Simulation summary

the reaction SiF3CH3* → CH3* + SiF3* on Si-terminated HfSi(210) (axes b < c < a); optB88-vdW//rev-vdW-DF2 (remark: the same calculation in rev-vdW-DF2 missed its lab check); forward barrier Ea,fwd, referenced to the adsorbed reactant: 1.03 eV; saddle-point energy with respect to the gaseous reactant: 0.38 eV
gallium phosphide, Te_P–V_Ga pair, charge +1, spin 3/2, about C3v symmetry, nucleus: Te with 3 Ga at 2.68 Å, part of the defect, 3.52 Å from the atom with the most spin; HSE06 (remark: the ground state is unsure; the isotropic part lacks core polarization; in a test radical the isotropic part was over 25% off the all-electron value); ¹²⁵Te principal hyperfine coupling of smallest magnitude: -578 MHz; intermediate-magnitude principal value of the ¹²⁵Te hyperfine tensor: -578 MHz; tellurium-125 hyperfine principal value, largest by magnitude: -730 MHz
Ti2AlC (space group P63/mmc), N migration by the interstitial mechanism, at the highest saddle for diffusion within the (001) plane, N next to 1 Al and 2 Ti; r²SCAN; closest N-Al contact: 1.81 Å; closest N-Ti contact: 1.90 Å; distance between the N atom and the closest Al site of the perfect lattice: 1.42 Å; nitrogen hopping distance: 1.82 Å
amorphous oxide of Ga and Zn in the atomic ratio 2:1, Ga atom (bonded to 4 O at 1.81 to 1.85 Å), quenched, defect-free, sample ID 3; r²SCAN with semicore states (remark: such values missed their lab check; a learned potential made the glass; the sign means little, as η is near 1); nuclear quadrupole coupling constant C_Q of ⁷¹Ga: 6.4 MHz
a-In–Ga–Zn–O with cation ratio In:Ga:Zn = 1:3:6, Zn atom (bonded to 5 O; 3.70 Å from the defect) at interstitial H (charge -1; as H on metal; nearest metals Zn at 1.6 Å, In at 2.2 Å, Zn at 2.6 Å, Ga at 2.7 Å and Ga at 3.1 Å); HSE06 on r²SCAN geometries (remark: such values missed their lab check; a learned potential made the glass; usually not the lowest form at this charge; includes a lasting rearrangement of the glass); C_Q(⁶⁷Zn): 12.8 MHz
CdS (space group F-43m), in tension along [100], other stresses relaxed; r²SCAN; volume change at 15% tensile strain: 1.9 %; volume change at 17.5% tensile strain: 2.3 %; volume change at 20% tensile strain: 2.8 %; volume change at 22.5% tensile strain: 3.4 %
atomic phosphorus on Pd(100), P coverage 1.6 atoms/nm², lowest-energy site; rev-vdW-DF2 (remark: this method missed its lab check on pure metals); E_ads(P) vs. PH₃(g) − 3/2 H₂(g) (exothermic if < 0): -2.95 eV
alpha-Al2O3 (space group R-3c), interstitial Ag, charge +2, spin 1/2, about Ci symmetry, nucleus: Al with 6 O at 1.79 to 2.10 Å, 2.3 Å from the atom with the most spin, mean of 2 alike; DD-PBE0 on HSE06 geometries (remark: the isotropic part lacks core polarization); isotropic component of the aluminum-27 hyperfine interaction: -12.8 MHz; ²⁷Al dipolar hyperfine coupling b (A∥ = a_iso + 2b): -0.34 MHz
IrO(CH₂CHCHCH₂)* dissociation into IrO* and CH₂CHCHCH₂* on Ir(100); harmonic transition-state theory on r²SCAN+rVV10//rev-vdW-DF2 (remark: the same calculation in rev-vdW-DF2 missed its lab check on barriers; the surface itself rearranges; only an estimate, as no saddle converged); log10 of the forward rate coefficient in s⁻¹ at 200 °C: 1.6; log10 of the forward rate coefficient in s⁻¹ at 300 °C: 3.5; log10 of the forward rate coefficient in s⁻¹ at 400 °C: 4.7; base-10 logarithm of the per-site reverse rate constant in s⁻¹ at 300 °C and unit coverages: -6.5
silicon, Ag_Si–Hᵢ pair, charge 0, spin 1, about C3v symmetry, nucleus: Si with 4 Si at 2.34 to 2.36 Å, 5.81 Å from the atom with the most spin, mean of 3 alike; HSE06 (remark: not fully relaxed; the isotropic part lacks core polarization); isotropic hyperfine constant a(²⁹Si): -3.71 MHz; ²⁹Si dipolar hyperfine coupling T (A∥ = a_iso + 2T): -0.69 MHz
amorphous In-Ga-Zn oxide (In:Ga:Zn = 1:3:2), Ga atom (bonded to 4 O; 1.90 Å from the defect) at an O vacancy (charge +2; the missing O was bonded to 2 Ga and 1 Zn; nearest metals Ga at 1.9 Å, Zn at 2.6 Å, Ga at 2.6 Å, Ga at 3.3 Å and Zn at 3.4 Å); HSE06 on r²SCAN geometries (remark: such values missed their lab check; a learned potential made the glass); nuclear quadrupole coupling constant C_Q of ⁷¹Ga: 18.1 MHz
low-density amorphous InGaZnO₄ (5.24 g/cm³), O atom (bonded to 2 Ga and 1 Zn; 2.97 Å from the defect) at an O vacancy holding one H (charge -1; as H on metal; the missing O was bonded to 2 In and 1 Zn; nearest metals In at 1.5 Å, In at 1.8 Å, Zn at 2.1 Å, Ga at 3.3 Å and Zn at 3.5 Å); r²SCAN (remark: such values missed their lab check; a learned potential made the glass; it may ionize in a larger cell; metals trap two of the electrons, and in HSE06 such forms are almost never as stable as charge +1; the sign means little, as η is near 1); ¹⁷O quadrupole coupling constant (C_Q): -3.40 MHz; electric field gradient asymmetry parameter: 0.91
CH₂* → CH* + H* on Si-terminated IrSi(011) (b < a < c) with 7.6 Si nm⁻² preadsorbed, surface cell area 1.57 nm²; harmonic transition-state theory on RPBE//rev-vdW-DF2; log10 of the forward rate coefficient in s⁻¹ at 200 °C: -1.0; log10 of the forward rate coefficient in s⁻¹ at 300 °C: 1.5; log10 of the forward rate coefficient in s⁻¹ at 400 °C: 3.2; base-10 logarithm of the per-site reverse rate constant in s⁻¹ at 300 °C and unit coverages: -2.2
tetragonal ordered In₀.₅Al₀.₅P (space group No. 115), Sr_Al defect; r²SCAN with HSE06 band edges (remark: this method missed its lab check); ε(0/-) − Ev: 0.51 eV; Ec − ε(0/-): 1.75 eV
zincblende Si₀.₅Ge₀.₅, Cr_Si defect, an ordered alloy, charge -1, spin 3/2, about C3v symmetry, nucleus: Cr with 4 Ge at 2.45 to 2.46 Å, part of the defect and with the most spin; DD-PBE0 on HSE06 geometries (remark: transition-metal guests' couplings missed their lab check; may be spin-contaminated; the orbital term is left out, and may be large); isotropic ⁵³Cr hyperfine coupling constant: 8.84 MHz; chromium-53 anisotropic hyperfine coupling T (A∥ = a_iso + 2T): -3.36 MHz
reaction MoH2Cp2* → MoH2(Cp)* + (Cp)* on Mo(321) precovered with 6.6 CO per nm², surface cell area 1.67 nm²; optB88-vdW//rev-vdW-DF2 (remark: the same calculation in rev-vdW-DF2 missed its lab check on clean surfaces' barriers; an adsorbate's ring lies on the surface, and has nearly left its metal; the barrier may be too high, as the path starts above the reactants' lowest state); forward barrier Ea,fwd, referenced to the adsorbed reactant: 0.53 eV
zinc-blende GaAs (space group F-43m), Si on Ga's site next to a vacancy of Ga, charge -1, spin 1/2, about C1 symmetry, nucleus: As with 3 Ga at 2.45 Å, with the most spin; DD-PBE0 on HSE06 geometries (remark: rough, as it's sensitive to the k-mesh); ⁷⁵As nuclear quadrupole coupling constant: 54.4 MHz
MoF₅* on Si-terminated Mo₃Si(110) precovered by N(CH₃)₂* at 3.0 nm⁻², surface cell area 1.35 nm²; rev-vdW-DF2 (remark: this method missed its lab check on clean surfaces; the layer rearranges into a higher form than its reference, and a lower one may exist; an adsorbed state may be short-lived); adsorption energy relative to that on the clean surface (positive = destabilized): 0.36 eV
hydroxylated (110) face of rutile SnO₂ with 4.7 terminal OH and 4.7 bridging OH per nm², reaction O-H* + Sn(hmds)2 → O-Sn(hmds)* + SiMe3(NHSiMe3) (first ligand exchange; hmds = bis(trimethylsilyl)amido), 1.29 nm² surface cell; rev-vdW-DF2//r²SCAN+rVV10 (remark: r2SCAN+rVV10 missed its lab check on barriers; crowded by its periodic images; other bonds change too; sensitive to the slab's thickness); activation barrier from the adsorbed state: 0.26 eV; transition state energy with respect to the isolated reactants: -0.88 eV; ΔE‡_rev (adsorbed products): 0.72 eV
a-Nb₂O₅, reaction Nb-O + HF → Nb-F + H-O of one molecule with one Nb-O bond, reactant complex, one representative bond of original length 1.9 Å between the attacked Nb (bound to 6 O) and the leaving O (bound to 3 Nb, at 106° and 131° to the bond); r²SCAN+rVV10 (remark: a learned potential made the glass; other bonds change too); atoms-in-molecules (AIM) charge on the Nb undergoing attack: 2.82 e; net atomic charge of the leaving O from Bader analysis: -1.24 e; Bader charge on the F atom of the molecule: -0.80 e; Bader charge q(H) of the transferred atom: 0.76 e
CH₂ adsorbed on Si-terminated MnP-type RhSi(011) (axes b < a < c) precovered with 12.6 Si per nm², surface cell area 1.58 nm²; optB88-vdW//rev-vdW-DF2 (remark: the same calculation in rev-vdW-DF2 missed its lab check on clean surfaces; the search may have missed a lower arrangement of the layer); formation energy referenced to gas-phase CH₄ and H₂: 0.15 eV; adsorption energy relative to that on the clean surface (positive = destabilized): -0.76 eV
amorphous oxide of In and Ga in the atomic ratio 2:1, O atom (bonded to 3 In and 1 Ga; 3.86 Å from the defect) at an O vacancy holding one H (charge +1; as H on metal; the missing O was bonded to 4 In; nearest metals In at 2.0 Å, In at 2.2 Å, In at 2.3 Å, In at 2.6 Å and In at 3.6 Å); r²SCAN (remark: such values missed their lab check; a learned potential made the glass); ¹⁷O quadrupole coupling constant (C_Q): -1.88 MHz; electric field gradient asymmetry parameter: 0.67
SiH₂I₂* → SiH₂I* + I* step on a CoSi(100) slab with Co/Si termination and 2.6 acac per nm² already adsorbed, 1.56 nm² cell, acac: acetylacetonate; harmonic transition-state theory on RPBE//rev-vdW-DF2; decadic logarithm of the reactive sticking coefficient at 300 °C in the absence of blocking by the layer: -8.9
clean AlN(0001) 2x2, Al adatom model, reaction GaCl3(g) → GaCl2* + Cl* (dissociative adsorption; GaCl2 goes to the Al rest atom and Cl to the Al adatom) at an adatom and the nearest rest atom (bare Al and bare Al), 1.00 nm² surface cell; r²SCAN+rVV10 (remark: not checked against measurements; other bonds change too); energy of the product relative to the separated reactants: -4.19 eV